PBE predicts that I_{Se} in antifluorite Li2Se (1 in 16) has a ΔE_sub of 2.27 eV.